Simulation summary

Within r2SCAN meta-GGA, In<sub>3</sub>IrLa<sub>3</sub>Ge<sub>2</sub> (P-62m) is found to have a states at Fermi level with spin-orbit coupling of 0.26 per eV per atom. YCu3Ga2 (Cmmm) was studied in r2SCAN meta-GGA, where its elastic constant (C44) equals 73.7 GPa, its elastic constant (C55) equals 60.7 GPa and its elastic constant (C66) equals 58.8 GPa.